{"compound": "cubic AlF7HLi5", "space_group": "P213, no. 198", "method": "r²SCAN", "K0 [GPa]": 56}